Calculated properties

[LAK on r2SCAN geometries] amorphous Ga-Zn oxide (Ga:Zn = 1:5), Zn atom (neighbours O at 2.01, 2.07 and 2.11 Å; H at 1.70 Å; nearest metal Zn at 2.61 Å; 1.7 Å from the defect) at an O vacancy holding one H (charge 0; as H on metal; the missing O was bonded to 4 Zn; nearest metals Zn at 1.7 Å, Zn at 2.1 Å, Zn at 2.2 Å, Zn at 2.7 Å and Ga at 3.2 Å) (remark: not checked against measurements; a learned potential made the glass; it may ionize in a larger cell; the isotropic part lacks core polarization; this form is never the stable one in HSE06): Fermi contact term a_iso for ⁶⁷Zn = 101 MHz, smallest-magnitude ⁶⁷Zn A-tensor principal component = 94.0 MHz, ⁶⁷Zn hyperfine principal value (intermediate in magnitude) = 96.0 MHz, largest-magnitude ⁶⁷Zn A-tensor principal component = 113 MHz
[DFT-r2SCAN] a-InZnO (In:Zn = 1:5), Zn atom (neighbours O at 1.97, 2.00 and 2.11 Å; nearest metal Zn at 2.48 Å; 1.69 Å from the defect) at an O vacancy (charge +1; the missing O was bonded to 1 In and 3 Zn; nearest metals Zn at 1.7 Å, Zn at 2.3 Å, Zn at 2.4 Å, In at 2.6 Å and Zn at 3.3 Å) (remark: not checked against measurements; a learned potential made the glass; the isotropic part lacks core polarization; this form is never the stable one in HSE06): Fermi contact term a_iso for ⁶⁷Zn = 252 MHz, smallest-magnitude ⁶⁷Zn A-tensor principal component = 241 MHz, ⁶⁷Zn hyperfine principal value (intermediate in magnitude) = 250 MHz, largest-magnitude ⁶⁷Zn A-tensor principal component = 266 MHz
[DFT-r2SCAN] amorphous Ga-Zn oxide (Ga:Zn = 1:1), Zn atom (neighbours O at 1.94, 2.01 and 2.35 Å; nearest metal Zn at 2.74 Å; 2.86 Å from the defect) with the most spin in its sphere at an O vacancy holding one H (charge 0; as H on metal; the missing O was bonded to 1 Ga and 3 Zn; nearest metals Ga at 1.9 Å, Zn at 2.4 Å, Zn at 2.6 Å, Ga at 2.8 Å and Zn at 2.9 Å) (remark: not checked against measurements; a learned potential made the glass; the isotropic part lacks core polarization; this form is never the stable one in HSE06): Fermi contact term a_iso for ⁶⁷Zn = 340 MHz, smallest-magnitude ⁶⁷Zn A-tensor principal component = 329 MHz, ⁶⁷Zn hyperfine principal value (intermediate in magnitude) = 333 MHz, largest-magnitude ⁶⁷Zn A-tensor principal component = 357 MHz
[HSE06 on r2SCAN geometries] amorphous form of InGaZnO4, Zn atom (neighbours O at 1.93, 1.97, 2.01 and 2.10 Å; nearest metal Zn at 3.05 Å; 4.52 Å from the defect) at an O vacancy holding one H (charge 0; as H on metal; the missing O was bonded to 2 Ga and 1 Zn; nearest metals Ga at 1.9 Å, Zn at 2.5 Å, Ga at 2.9 Å, Ga at 3.0 Å and In at 3.6 Å) (remark: not checked against measurements; a learned potential made the glass; the isotropic part lacks core polarization; this form is never the stable one in HSE06): Fermi contact term a_iso for ⁶⁷Zn = 11.4 MHz, smallest-magnitude ⁶⁷Zn A-tensor principal component = 10.5 MHz, ⁶⁷Zn hyperfine principal value (intermediate in magnitude) = 11.0 MHz, largest-magnitude ⁶⁷Zn A-tensor principal component = 12.6 MHz
[LAK on r2SCAN geometries] amorphous phase of In-Ga-Zn-O with 1:3:6 cation stoichiometry, Zn atom (neighbours O at 1.95, 2.04, 2.10 and 2.28 Å; nearest metal Zn at 2.78 Å; 1.68 Å from the defect) at an O vacancy (charge +1; the missing O was bonded to 1 Ga and 3 Zn; nearest metals Zn at 1.7 Å, Zn at 1.7 Å, Zn at 2.5 Å, Ga at 2.8 Å and Zn at 3.1 Å) (remark: not checked against measurements; a learned potential made the glass; the isotropic part lacks core polarization; this form is never the stable one in HSE06): Fermi contact term a_iso for ⁶⁷Zn = 199 MHz, smallest-magnitude ⁶⁷Zn A-tensor principal component = 189 MHz, ⁶⁷Zn hyperfine principal value (intermediate in magnitude) = 192 MHz, largest-magnitude ⁶⁷Zn A-tensor principal component = 216 MHz
[LAK on r2SCAN geometries] amorphous phase of In-Ga-Zn-O with 2:2:1 cation stoichiometry, Zn atom (neighbours O at 1.99, 2.02, 2.03 and 2.07 Å; H at 2.06 Å; nearest metal Zn at 2.92 Å; 2.06 Å from the defect) at interstitial H (charge 0; as H on metal; nearest metals Zn at 2.0 Å, Zn at 2.1 Å, Ga at 2.8 Å, Zn at 2.9 Å and Ga at 3.0 Å) (remark: a learned potential made the glass; the isotropic part lacks core polarization; this form is never the stable one in HSE06): Fermi contact term a_iso for ⁶⁷Zn = -19.0 MHz, smallest-magnitude ⁶⁷Zn A-tensor principal component = -10.9 MHz, ⁶⁷Zn hyperfine principal value (intermediate in magnitude) = -21.0 MHz, largest-magnitude ⁶⁷Zn A-tensor principal component = -25.1 MHz
[DFT-r2SCAN] amorphous phase of In-Ga-Zn-O with 1:1:2 cation stoichiometry, Zn atom (neighbours O at 1.97, 2.00, 2.04 and 2.05 Å; H at 2.11 Å; nearest metal Zn at 2.85 Å; 2.11 Å from the defect) at interstitial H (charge 0; as H on metal; nearest metals Zn at 1.6 Å, Zn at 2.1 Å, Zn at 2.8 Å, Zn at 3.2 Å and In at 3.3 Å) (remark: a learned potential made the glass; the structure isn't a minimum in HSE06; the isotropic part lacks core polarization; this form is never the stable one in HSE06): Fermi contact term a_iso for ⁶⁷Zn = -23.8 MHz, smallest-magnitude ⁶⁷Zn A-tensor principal component = -20.9 MHz, ⁶⁷Zn hyperfine principal value (intermediate in magnitude) = -22.0 MHz, largest-magnitude ⁶⁷Zn A-tensor principal component = -28.5 MHz
[LAK on r2SCAN geometries] amorphous In-Ga-Zn oxide (In:Ga:Zn = 2:3:1), Zn atom (neighbours O at 1.96, 1.98, 2.11 and 2.15 Å; nearest metal Ga at 3.11 Å; 2.25 Å from the defect) at an O vacancy (charge +1; the missing O was bonded to 1 In, 1 Ga and 1 Zn; nearest metals In at 1.9 Å, Zn at 2.3 Å, Ga at 2.6 Å, In at 3.0 Å and In at 3.2 Å) (remark: not checked against measurements; a learned potential made the glass; the isotropic part lacks core polarization; this form is never the stable one in HSE06): Fermi contact term a_iso for ⁶⁷Zn = 6.7 MHz, smallest-magnitude ⁶⁷Zn A-tensor principal component = 5.1 MHz, ⁶⁷Zn hyperfine principal value (intermediate in magnitude) = 6.3 MHz, largest-magnitude ⁶⁷Zn A-tensor principal component = 8.6 MHz
[DFT-r2SCAN] a-GaZnO (Ga:Zn = 1:2), Zn atom (neighbours O at 1.91, 1.97, 2.06, 2.10 and 2.47 Å; nearest metal Zn at 2.91 Å; 3.53 Å from the defect) at interstitial H (charge 0; as H on metal; nearest metals Zn at 1.9 Å, Zn at 1.9 Å, Zn at 2.8 Å, Ga at 2.9 Å and Ga at 3.4 Å) (remark: a learned potential made the glass; the structure isn't a minimum in HSE06; the isotropic part lacks core polarization; this form is never the stable one in HSE06): Fermi contact term a_iso for ⁶⁷Zn = -3.3 MHz, smallest-magnitude ⁶⁷Zn A-tensor principal component = -1.9 MHz, ⁶⁷Zn hyperfine principal value (intermediate in magnitude) = -3.6 MHz, largest-magnitude ⁶⁷Zn A-tensor principal component = -4.2 MHz
[DFT-r2SCAN] amorphous Ga-Zn oxide (Ga:Zn = 5:1), Zn atom (neighbours O at 1.93, 1.96, 2.02 and 2.24 Å; nearest metal Ga at 2.89 Å; 4.42 Å from the defect) at an O vacancy holding one H (charge 0; as H on metal; the missing O was bonded to 3 Ga; nearest metals Ga at 1.9 Å, Ga at 1.9 Å, Ga at 2.0 Å, Ga at 3.6 Å and Zn at 3.7 Å) (remark: not checked against measurements; a learned potential made the glass; the isotropic part lacks core polarization; this form is never the stable one in HSE06): Fermi contact term a_iso for ⁶⁷Zn = 17.0 MHz, smallest-magnitude ⁶⁷Zn A-tensor principal component = 16.2 MHz, ⁶⁷Zn hyperfine principal value (intermediate in magnitude) = 16.3 MHz, largest-magnitude ⁶⁷Zn A-tensor principal component = 18.7 MHz
[LAK on r2SCAN geometries] a-InZnO (In:Zn = 1:2), Zn atom (neighbours O at 1.89, 1.94 and 1.98 Å; nearest metal Zn at 2.72 Å; 1.92 Å from the defect) with the most spin in its sphere at an O vacancy (charge +1; the missing O was bonded to 4 Zn; nearest metals Zn at 1.9 Å, Zn at 1.9 Å, Zn at 2.0 Å, Zn at 2.4 Å and Zn at 3.4 Å) (remark: not checked against measurements; a learned potential made the glass; it may ionize in a larger cell; the isotropic part lacks core polarization; this form is never the stable one in HSE06): Fermi contact term a_iso for ⁶⁷Zn = 113 MHz, smallest-magnitude ⁶⁷Zn A-tensor principal component = 103 MHz, ⁶⁷Zn hyperfine principal value (intermediate in magnitude) = 108 MHz, largest-magnitude ⁶⁷Zn A-tensor principal component = 127 MHz
[DFT-r2SCAN] amorphous phase of In-Ga-Zn-O with 5:1:6 cation stoichiometry, Zn atom (neighbours O at 1.94, 1.96, 2.01 and 2.03 Å; H at 1.80 Å; nearest metal Zn at 2.85 Å; 1.8 Å from the defect) at interstitial H (charge 0; as H on metal; nearest metals Zn at 1.8 Å, Zn at 1.8 Å, In at 2.1 Å, Zn at 2.9 Å and In at 3.5 Å) (remark: a learned potential made the glass; the structure isn't a minimum in HSE06; the isotropic part lacks core polarization; this form is never the stable one in HSE06): Fermi contact term a_iso for ⁶⁷Zn = -41.3 MHz, smallest-magnitude ⁶⁷Zn A-tensor principal component = -30.3 MHz, ⁶⁷Zn hyperfine principal value (intermediate in magnitude) = -38.9 MHz, largest-magnitude ⁶⁷Zn A-tensor principal component = -54.6 MHz
[LAK on r2SCAN geometries] amorphous phase of In-Ga-Zn-O with 1:3:2 cation stoichiometry, Zn atom (neighbours O at 1.92, 1.92, 1.96 and 2.00 Å; nearest metal Zn at 2.80 Å; 2.57 Å from the defect) at an O vacancy (charge +1; the missing O was bonded to 2 In, 1 Ga and 1 Zn; nearest metals In at 1.7 Å, Ga at 1.8 Å, Zn at 2.6 Å, In at 2.6 Å and Ga at 3.7 Å) (remark: not checked against measurements; a learned potential made the glass; the isotropic part lacks core polarization; this form is never the stable one in HSE06): Fermi contact term a_iso for ⁶⁷Zn = -10.2 MHz, smallest-magnitude ⁶⁷Zn A-tensor principal component = -9.0 MHz, ⁶⁷Zn hyperfine principal value (intermediate in magnitude) = -10.3 MHz, largest-magnitude ⁶⁷Zn A-tensor principal component = -11.2 MHz
[HSE06 on r2SCAN geometries] amorphous Ga-Zn oxide (Ga:Zn = 2:1), Zn atom (neighbours O at 1.93, 1.97 and 1.99 Å; nearest metal Ga at 2.96 Å; 1.99 Å from the defect) at an O vacancy (charge +1; the missing O was bonded to 2 Ga and 1 Zn; nearest metals Ga at 1.9 Å, Zn at 2.0 Å, Ga at 2.2 Å, Ga at 3.2 Å and Ga at 3.5 Å) (remark: not checked against measurements; a learned potential made the glass; the isotropic part lacks core polarization; this form is never the stable one in HSE06): Fermi contact term a_iso for ⁶⁷Zn = 45.0 MHz, smallest-magnitude ⁶⁷Zn A-tensor principal component = 39.6 MHz, ⁶⁷Zn hyperfine principal value (intermediate in magnitude) = 41.1 MHz, largest-magnitude ⁶⁷Zn A-tensor principal component = 54.3 MHz
[LAK on r2SCAN geometries] amorphous In-Ga-Zn oxide (In:Ga:Zn = 3:1:1), Zn atom (neighbours O at 1.91, 1.94, 1.98 and 2.15 Å; H at 1.98 Å; nearest metal Zn at 2.82 Å; 1.98 Å from the defect) at an O vacancy holding two H (charge +1; as two H on metals; the missing O was bonded to 1 In and 3 Zn; nearest metals Zn at 2.0 Å, Zn at 2.1 Å, In at 2.2 Å, Zn at 2.8 Å and Zn at 3.3 Å) (remark: a learned potential made the glass; the structure isn't a minimum in HSE06; the isotropic part lacks core polarization; this form is never the stable one in HSE06): Fermi contact term a_iso for ⁶⁷Zn = -46.5 MHz, smallest-magnitude ⁶⁷Zn A-tensor principal component = -36.9 MHz, ⁶⁷Zn hyperfine principal value (intermediate in magnitude) = -41.6 MHz, largest-magnitude ⁶⁷Zn A-tensor principal component = -61.1 MHz